First-principles data

Q: What does r2SCAN+rVV10 give for the reaction O-Si(OEt)3* + NH2 → O-Si(OEt)2(OCHMe)* + NH3 (hydrogen abstraction by a radical; following O-H* + Si(OEt)4 → O-Si(OEt)3* + EtOH; the grafted Si is bonded to one O of the surface) on α-cristobalite SiO2(101) slab with 4.9 single Si–OH groups per square nanometer of surface (1.63 nm² cell) (remark: not checked against measurements; no other adsorption site was searched)?
A: The reactant adsorption energy (negative if bound) is -0.15 eV.

Task: estimate the CCSD(T)//ωB97X-D3(BJ) result for the gas-phase conversion of RuCl4 to Ru(SiHCl2)Cl3 via silylation by SiH2Cl2 with release of HCl (remark: not checked against measurements; a ground state's spin is unsure).
Answer: enthalpy of reaction at 298 K -56.1 kJ mol⁻¹

Q: What does DD-PBE0 on HSE06 geometries give for Mg(Hf)-S(O) in monoclinic hafnia (charge +1, spin 1/2, on the O site with 3 Hf at a mean 2.08 Å, about C1 symmetry, nucleus: Mg with 6 O at 2.00 to 2.47 Å and 1 S at 2.43 Å, part of the defect, 2.43 Å from the atom with the most spin) (remark: this charge is never the stable one; the sign means little, as η is near 1)?
A: The ²⁵Mg nuclear quadrupole coupling constant is -7.86 MHz.

Task: estimate the r2SCAN+rVV10//rev-vdW-DF2 result for CH3CHOH adsorbed on Ru(0001) precovered with 3.1 Me-amd per nm² (1.59 nm² cell, Me-amd: N,N'-dimethylacetamidinate) (remark: the same calculation in rev-vdW-DF2 missed its lab check on clean surfaces; the clean surface's cell may differ in width).
Answer: weakening of adsorption relative to the clean surface (positive if weaker) 0.95 eV